First-principles data

compound	space group	system	method	remark	E_form [eV/atom]	experiment
TaSi2	I4/mmm	-	DFT (PBEsol)	-	-0.51	TaSi2 (P6222): formation enthalpy -119 kJ/mol, or -0.411 eV/atom (298 K)
ordered Ba0.5Sr0.5Se2Te	P2_1	superlattice, 2/2 stacking	DFT (PBEsol)	-	-1.06	-
Ti3V3MoFe	R3	1 + 1 superlattice	DFT-LDA	doubtful: it includes the strain energy of another functional's geometry	-0.01	-
CdInBiSe	R3m	-	r2SCAN meta-GGA	-	-0.36	-
Lu4Sb2BiAs	R-3m	superlattice, 1/1 stacking	revTPSS	doubtful: it includes the strain energy of another functional's geometry	-1.23	-
TiRh4ZnCdAl	P4mm	superlattice, 2/2 stacking	DFT (PBEsol)	-	-0.66	-
SrYLuH8	Pmm2	superlattice, 2/2 stacking	SOGGA	-	-0.38	-
rhombohedral BiAlO3	R3c	-	DFT-LDA	doubtful: it includes the strain energy of another functional's geometry	-2.59	-